First-principles data

Compound, Symmetry, Theory, Remark, ΔHf [eV/atom]
Cd4TeSe2S, P-42m, GGA-PBEsol, -, -0.51
CoNiP2, P4/mmm, MACE-MPA-0 (machine-learned potential), -, -0.04
Sn4S5Se3, P3m1, optB88-vdW, doubtful: it includes the strain energy of another functional's geometry, -0.22
HfTaC2, Cm, PET-OMAD-S (machine-learned potential), -, -0.90